DFT results

[r²SCAN] WPt8 (I4/mmm): DOS at EF with SOC = 0.84 per eV per atom, cohesive energy with SOC = 5.61 eV per atom